* Mg1 Sc4 Zn3 (R-3m, No. 166): r²SCAN mean Bader basin volume (Sc) 13.3 Å³, mean Bader basin volume (Mg) 10.2 Å³, mean Bader basin volume (Zn) 30.8 Å³
* Br2 Cd1 Cs2 F2 (I4/mmm, No. 139): r2SCAN+rVV10 mean Bader basin volume (Cs) 33.2 Å³, mean Bader basin volume (Cd) 15.9 Å³, mean Bader basin volume (Br) 39.1 Å³, mean Bader basin volume (F) 15.2 Å³